At the r²SCAN+U level, rhombohedral BiNiO3 (space group R3c, No. 161) shows a total magnetic moment per atom of 0.00 Bohr magnetons per atom.
According to r²SCAN+U, trigonal BiCrTeO6 (space group P-31c, No. 163) has a total magnetic moment per atom of 0.00 Bohr magnetons per atom.
According to HSE06, rhombohedral Cs3Cu3P2 (space group R-3m, No. 166) has a total magnetic moment per atom of 0.00 Bohr magnetons per atom.
At the HSE06 level, cubic perovskite TlCdF3 shows a total magnetic moment per atom of 0.00 Bohr magnetons per atom.
According to r²SCAN, monoclinic ThGeN3 (space group P21/c, No. 14) has a total magnetic moment per atom of 0.00 Bohr magnetons per atom.
At the r²SCAN level, rhombohedral AlSbF6 (space group R-3, No. 148) shows a total magnetic moment per atom of 0.00 Bohr magnetons per atom.
According to PBE, rhombohedral Li2AlB2F2 (space group R3m, No. 160) has a total magnetic moment per atom of 0.00 Bohr magnetons per atom.
According to r²SCAN+rVV10, orthorhombic TlMgIBr2 (space group Pnma, No. 62) has a total magnetic moment per atom of 0.00 Bohr magnetons per atom.
According to PBE, orthorhombic Mn3Fe2CoAs3 (space group Amm2, No. 38) has a total magnetic moment per atom of 1.34 Bohr magnetons per atom.
At the PBE level, orthorhombic TiV2B2C (space group Cmmm, No. 65) shows a total magnetic moment per atom of 0.00 Bohr magnetons per atom.
At the r²SCAN level, tetragonal Pd2PtF6 (space group P42/mnm, No. 136) shows a total magnetic moment per atom of 0.00 Bohr magnetons per atom.
According to vdW-DF-cx, rhombohedral BaPb2I6 (space group R-3, No. 148) has a total magnetic moment per atom of 0.00 Bohr magnetons per atom.